the Ag2 Hg1 Se1 Si1 Te3 (0 1 0) surface in Cm (8.8 Å film) was studied in r²SCAN, where its calculated energy gap equals 1.4 eV.